First-principles data

crystal  space group  system  method  result
SrLa2Sb2  P4/mbm  121Sb Mössbauer spectrum  r2SCAN+rVV10  nuclear quadrupole coupling constant of antimony 0.64 mm/s; principal EFG component Vzz at the Sb site -1.47 ×10²¹ V/m²; Sb-site field-gradient asymmetry parameter 0.51
Na2OsCdH6  No. 164  189Os Mössbauer spectrum  DFT-r2SCAN  nuclear quadrupole coupling constant of osmium 14.17 mm/s; principal EFG component Vzz at the Os site 19.9 ×10²¹ V/m²; Os-site field-gradient asymmetry parameter 0.00
scheelite-type RbOsO4  -  189Os Mössbauer spectrum  DFT-r2SCAN  nuclear quadrupole coupling constant of osmium -9.96 mm/s; principal EFG component Vzz at the Os site -14.0 ×10²¹ V/m²; Os-site field-gradient asymmetry parameter 0.00
Yb2CoOsO6  No. 2  189Os Mössbauer spectrum  DFT-r2SCAN  nuclear quadrupole coupling constant of osmium 2.59 mm/s; principal EFG component Vzz at the Os site 3.64 ×10²¹ V/m²; Os-site field-gradient asymmetry parameter 0.29
Li4TiOsO6  No. 5  189Os Mössbauer spectrum  DFT-r2SCAN  nuclear quadrupole coupling constant of osmium 2.34 mm/s; principal EFG component Vzz at the Os site 3.28 ×10²¹ V/m²; Os-site field-gradient asymmetry parameter 0.84
RbNaOsF6  P312  189Os Mössbauer spectrum  DFT-r2SCAN  nuclear quadrupole coupling constant of osmium 28.74 mm/s; principal EFG component Vzz at the Os site 40.3 ×10²¹ V/m²; Os-site field-gradient asymmetry parameter 0.41
CaNiOs2O8  No. 65  189Os Mössbauer spectrum  DFT-r2SCAN  nuclear quadrupole coupling constant of osmium 12.67 mm/s; principal EFG component Vzz at the Os site 17.8 ×10²¹ V/m²; Os-site field-gradient asymmetry parameter 0.12
OsGa3  P42/mnm  189Os Mössbauer spectrum  DFT-r2SCAN  nuclear quadrupole coupling constant of osmium -3.49 mm/s; principal EFG component Vzz at the Os site -4.91 ×10²¹ V/m²; Os-site field-gradient asymmetry parameter 0.10
Ca2OsO6  No. 136  189Os Mössbauer spectrum  DFT-r2SCAN  nuclear quadrupole coupling constant of osmium -3.80 mm/s; principal EFG component Vzz at the Os site -5.34 ×10²¹ V/m²; Os-site field-gradient asymmetry parameter 0.50
ScOsGe  No. 189  189Os Mössbauer spectrum  DFT-r2SCAN  nuclear quadrupole coupling constant of osmium 16.65 mm/s; principal EFG component Vzz at the Os site 23.4 ×10²¹ V/m²; Os-site field-gradient asymmetry parameter 0.33
K3FeOs2O9  No. 164  189Os Mössbauer spectrum  DFT-r2SCAN  nuclear quadrupole coupling constant of osmium -1.79 mm/s; principal EFG component Vzz at the Os site -2.52 ×10²¹ V/m²; Os-site field-gradient asymmetry parameter 0.00